Simulation summary

At the DFT-r2SCAN level, TlBiS<sub>2</sub> (R-3m) (pressurized to 2 GPa) shows a change in volume of -3.917 %.
According to DFT-PBE, KNi2PBr (I4mm) (at 4 GPa) has a change in volume of -7.878 %.
At the DFT-r2SCAN level, IrCuAl<sub>6</sub> (P-6m2) (pressurized to 2.5 GPa) shows a change in volume of -1.836 %.
At the PBE+D3(BJ) level, MoReP<sub>2</sub>Cl<sub>2</sub> (P-6m2) (pressurized to 1 GPa) shows a change in volume of -1.545 %.
At the DFT-PBEsol level, Mo4RuCo (R-3m) (at 6 GPa) shows a change in volume of -2.689 %.
At the DFT-PBE level, CuPt-ordered In<sub>0.5</sub>Ga<sub>0.5</sub>Sb (pressurized to 1.5 GPa) shows a change in volume of -3.322 %.
According to DFT-PBEsol, SiO<sub>2</sub> (I4/mmm) (pressurized to 3 GPa) has a change in volume of -2.196 %.
According to DFT-PBEsol, wurtzite MgTe (P63mc) (at 4 GPa) has a change in volume of -8.705 %.
According to DFT-r2SCAN, MgSr<sub>2</sub>TeO<sub>6</sub> (P4/mmm) (pressurized to 2 GPa) has a change in volume of -1.692 %.
According to DFT-r2SCAN, ScCu<sub>3</sub>Se<sub>3</sub> (R-3) (pressurized to 5 GPa) has a change in volume of -5.955 %.
At the DFT-r2SCAN level, TiWCN (R3m) (pressurized to 3 GPa) shows a change in volume of -0.928 %.
At the DFT-PBEsol level, CdTi<sub>4</sub>P<sub>4</sub>S (I4/mmm) (pressurized to 16 GPa) shows a change in volume of -12.81 %.